{"formula": "CaAgAs", "sg": "P-6m2, #187", "xc": "DFT (LDA)", "formation energy [eV/atom]": -0.72}
{"formula": "TiMoRuIr5", "sg": "Pmm2, #25", "xc": "DFT-PBEsol", "formation energy [eV/atom]": -0.49}
{"formula": "Sr2HgAsSb", "sg": "Cmc21, #36", "xc": "DFT-HSE06", "formation energy [eV/atom]": -0.97}
{"formula": "Nb6AgPd3", "sg": "Amm2, #38", "xc": "r²SCAN+SOC", "formation energy [eV/atom]": -0.17}
{"formula": "Ta5C3P2", "sg": "R-3m, #166", "xc": "PET-OMat-S (machine-learned potential)", "formation energy [eV/atom]": -0.71}
{"formula": "Rb2NaNF6", "sg": "Fm-3m, #225", "xc": "SevenNet-0 (machine-learned potential)", "formation energy [eV/atom]": -1.58}
{"formula": "VMoCo8", "sg": "P4/m, #83", "xc": "AM05", "remark": "doubtful: it includes the strain energy of another functional's geometry", "formation energy [eV/atom]": 0.01}
{"formula": "KLiCdS2", "sg": "C2/m, #12", "xc": "SevenNet-0 (machine-learned potential)", "formation energy [eV/atom]": -1.05}